Computed values

We ran PBEsol+SOC on the (11$\bar{2}$0) facet of CoCuNi$_{2}$ (#166) (t$_{film}$ = 4.9 Å) (remark: doubtful: it includes the strain energy of another functional's geometry) and found that its surface energy γ is 2.51 J/m^2.
When the (100) facet of Al$_{3}$MoRu$_{4}$ (#139) (t$_{film}$ = 4.2 Å) is calculated with HSE06 hybrid DFT, the computed band gap E$_{g}$ is 0.00 eV.
When the neutral Mg vacancy in K$_{2}$MgSnTe$_{4}$ (#121) (32-atom cell, chemical potentials of the pure elements) is calculated with DFT (PBEsol) (remark: doubtful), the E$_{form}$ is 3.44 eV.
We ran vdW-DF2 on neutral antisite Mo on the Zr sublattice in MoNbZr (#74) (36-atom cell, chemical potentials of the pure elements) (remark: doubtful: it includes the strain energy of another functional's geometry) and found that its E$_{form}$ is 0.60 eV.
We ran rev-vdW-DF2 on Au on the Ni site in Cu$_{2}$Mg$_{4}$Ni (#166) (site fraction 1/4) and found that its density of states within about 0.4 eV of the Fermi energy is 0.358 states/eV per atom.
When the neutral Sc vacancy (site 2 of 2) in Mg$_{3}$OSc$_{6}$ (#166) (40-atom simulation cell) is calculated with HSE06 hybrid DFT, the density of states within about 0.4 eV of the Fermi energy is 0.817 states/eV per atom.
When S on the Te site (6-fold site) in Sb$_{8}$Te$_{3}$ (#12) (site fraction 1/9) is calculated with HSE06+D3(BJ), the substitutional energy is -0.07 eV.
When the (010) facet of Ge$_{4}$MoRu (#11) (t$_{film}$ = 5.2 Å) is calculated with DFT (PBEsol), the WF is 4.58 eV.
When the (100) facet of Co$_{2}$Ga$_{5}$La (#71) (t$_{film}$ = 4.0 Å) is calculated with r2SCAN+rVV10, the WF is 3.93 eV.
When AuHfN (#139) is calculated with HSE06 hybrid DFT, the computed band gap E$_{g}$ is 0.00 eV.
When the neutral Y self-interstitial in NS$_{3}$Se$_{3}$Y$_{8}$ (#166) (30-atom cell, chemical potentials of the pure elements) is calculated with r2SCAN+rVV10+SOC (remark: doubtful: it includes the strain energy of another functional's geometry), the E$_{form}$ is 2.94 eV.
We ran r2SCAN-L on CaLi$_{2}$Mg$_{2}$N$_{6}$Si$_{2}$Sr (#5) and found that its volume per atom is 12.0 Å³/atom.
When a neutral Se vacancy (site 2 of 2) in Pb3S2Se (Cm) (36-atom cell) is calculated with TASK, the computed largest gap near E$_{F}$ is 0.961 eV and the computed ε(lowest unoccupied) − ε(highest occupied) is 0.498 eV.
We ran r2SCAN meta-GGA on Sn8Ge4Pb3Si (Pm) and found that its density of states within about 0.4 eV of the Fermi energy is 0.117 states/eV per atom and its alloy formation enthalpy from the R$\bar{3}$m parent compounds Sn$_{2}$GeSi and Sn$_{2}$GePb is 1.649 meV/atom.
When the (101) facet of Mo$_{4}$Si$_{3}$V (#140) (t$_{film}$ = 10.7 Å) is calculated with r2SCAN meta-GGA, the density of states within about 0.2 eV of the Fermi energy is 0.765 states/eV per atom.
We ran DFT (PBEsol) on the (11$\bar{2}$0) facet of AlAs$_{2}$Ga$_{4}$P$_{3}$ (#160) (t$_{film}$ = 5.9 Å) and found that its electron affinity (EA) is 5.04 eV.
When the (100) facet of GeIr$_{2}$LaP (#129) (t$_{film}$ = 4.1 Å) is calculated with HISS+SOC (remark: doubtful), the density of states within about 0.2 eV of the Fermi energy is 0.527 states/eV per atom.
When AgAuNi$_{2}$Sn$_{4}$ (#12) is calculated with DFT (PBEsol), the ΔH$_{f}$ is -0.22 eV/atom.
We ran HSE06 hybrid DFT on Pb on the Ga site in GaSb$_{3}$Zr$_{2}$ (#115) (site fraction 1/4) and found that its density of states within about 0.4 eV of the Fermi energy is 0.288 states/eV per atom.
We ran HSE06 hybrid DFT on Cd$_{2}$Pb$_{4}$Se$_{3}$Te$_{3}$ (#5) and found that its electron effective mass m* is 0.17 m0.
When Cd$_{2}$MgSe$_{3}$ (#12) is calculated with HSE06 hybrid DFT, the computed E$_{g}$^dir is 0.841 eV.
We ran DFT (PBEsol) on Ag$_{2}$BaZn$_{2}$ (#139) and found that its lowest q = 0 optical phonon frequency ν$_{opt}$ (minus sign if imaginary) is 37.43 1/cm.
We ran SevenNet-0 (machine-learned potential) on the (010) surface of La2CoPtGe4 (Amm2) (4.3 Å film) and found that its surface energy γ is 0.91 J/m^2.
When the neutral F vacancy in AlCsF$_{6}$Hg (#149) (27-atom simulation cell) is calculated with HSE06 hybrid DFT, the computed largest gap near E$_{F}$ is 2.695 eV, the computed ε(lowest unoccupied) − ε(highest occupied) is 1.563 eV, the net spin magnetic moment per cell is 1 μB and the largest on-site spin moment is 0.321 μB.